First-principles data

strontium metavanadate (space group No. 12) / G0W0+BSE / binding energy of the lowest zero-momentum exciton 1.256 eV / photon energy of the first optically allowed exciton resonance 3.954 eV / 589 nm refractive index with excitonic contributions included 2.217
LiBa4B3N6 (space group No. 229) / HSE06+BSE / binding energy of the lowest zero-momentum exciton 0.537 eV / 589 nm refractive index with excitonic contributions included 2.161
GeSi4 (space group I41/amd), (001) surface, 6.8 Å film, hydrogen-capped / HSE06+BSE / binding energy of the lowest zero-momentum exciton 0.549 eV
Sc2VAsO8 (space group I-4m2) / HSE06+BSE / binding energy of the lowest zero-momentum exciton 1.193 eV / photon energy of the first optically allowed exciton resonance 4.180 eV / 589 nm refractive index with excitonic contributions included 2.173
KAsF4 (space group No. 5) / HSE06+BSE / binding energy of the lowest zero-momentum exciton 2.217 eV / photon energy of the first optically allowed exciton resonance 4.193 eV / absorption edge at α = 10 μm⁻¹ 4.052 eV / optical reflectivity at a wavelength of 589 nm 5.803 % / RI at 589 nm 1.635
ZrS2Br2 (space group C2/m), sheet, 1 layer / HSE06+BSE / binding energy of the lowest zero-momentum exciton 1.611 eV / photon energy of the first optically allowed exciton resonance 1.948 eV
cadmium bromide (space group No. 166), atomically thin sheet, N = 2 layers / HSE06+BSE / binding energy of the lowest zero-momentum exciton 0.822 eV / photon energy of the first optically allowed exciton resonance 3.807 eV
KNa2YBr6 (space group R3) / HSE06+BSE / binding energy of the lowest zero-momentum exciton 1.736 eV / photon energy of the first optically allowed exciton resonance 4.333 eV / 589 nm refractive index with excitonic contributions included 1.887